DFT results

Formula, Space group, System, Functional, Remark, Result
americium oxybromide, P4/nmm, "neutral Cu in an interstitial position, 24-site supercell", r²SCAN, -, net spin moment of the cell 49 μB; largest spin moment on one atom 5.490 μB
MnPbTeO6, P312, "neutral F in an interstitial position, 27-site supercell", r²SCAN, not the ground state, net spin moment of the cell 8 μB; largest spin moment on one atom 2.573 μB
chalcopyrite copper indium diselenide, I-42d, "Ni incorporated on the Cu sublattice, 25% Ni doping", r²SCAN+rVV10, -, net spin moment of the cell 1.042 μB; largest spin moment on one atom 0.889 μB
calcite-type iron borate, R-3c, "neutral B-on-Fe antisite defect, 40-site supercell", mTASK, -, net spin moment of the cell 5 μB; largest spin moment on one atom 4.318 μB
Ag2HfCl6, -, "neutral Hf vacancy in a sheet, 36-atom cell", r²SCAN, -, net spin moment of the cell 4 μB; largest spin moment on one atom 0.269 μB
MnBiVO5, P-1, "W incorporated on the vanadium sublattice, 1 out of 4", r²SCAN+rVV10, -, net spin moment of the cell 1 μB; largest spin moment on one atom 4.258 μB
Cs2Pd2CoS4, Fmmm, "neutral vacant Co site, 36-site supercell", r²SCAN+rVV10, -, net spin moment of the cell 5 μB; largest spin moment on one atom 1.700 μB
rutile-type silica, -, "As incorporated on the Si sublattice, 1 out of 8", MS-PBEl, doubtful, net spin moment of the cell 0.499 μB; largest spin moment on one atom 0.158 μB
Li2PdBr6, P-31m, "neutral vacant Li site, 27-site supercell", TASK, -, net spin moment of the cell 1 μB; largest spin moment on one atom 0.103 μB
Lu4Hf3O12, P-1, "P incorporated on the O sublattice (site 6 of 6), 1 out of 24", r²SCAN, -, net spin moment of the cell 1 μB; largest spin moment on one atom 0.471 μB
MgCd2Zn5O8, Pm, "neutral Zn vacancy (site 2 of 5), 32-atom cell", r²SCAN+D3(BJ), -, net spin moment of the cell 1.972 μB; largest spin moment on one atom 0.352 μB
MgVSiO5, Cc, "neutral Si-on-vanadium antisite defect, 32-site supercell", MGGAC, -, net spin moment of the cell 3.001 μB; largest spin moment on one atom 1.039 μB
Hf3Zr2VN6, P4mm, "neutral vacant Hf site (site 3 of 3), 48-site supercell", MS0, not the ground state; doubtful, net spin moment of the cell 8.916 μB
β-SeO2, Pmc21, "V substituting for Se (site 2 of 2), 1 in 8", r²SCAN, -, net spin moment of the cell 1 μB; largest spin moment on one atom 0.782 μB
wurtzite gallium nitride, -, "Na incorporated on the Ga sublattice, 1 out of 18", r²SCAN, -, net spin moment of the cell 2 μB; largest spin moment on one atom 0.304 μB
Na2PbMnBr6, R3, "neutral vacant Br site (site 2 of 2), 30-site supercell", GGA-PBEsol, -, net spin moment of the cell 14 μB; largest spin moment on one atom 4.442 μB